First-principles data

compound & space group & theory & ω$_{upper}$/ω$_{lower}$ of the lowest phonon gap (r2SCAN, 1 if none) & ω$_{max}$ (r2SCAN) [cm^-1] & frequency of the lowest-lying optic mode at the Brillouin-zone centre (r²SCAN, imaginary taken as negative) [cm^-1] \\
\hline
Li2O & Fm-3m & r2SCAN, harmonic & 1 & 745 & 459 \\
hexagonal BaLiSb & P6$_{3}$/mmc & r2SCAN, harmonic & 1.75 & 341 & 64 \\